DFT results

revTPSS predicts that tetragonal NbZrPb2O6 (space group P4mm, #99) (at 7.5 GPa) has a calculated electronic band gap of 0.00 eV.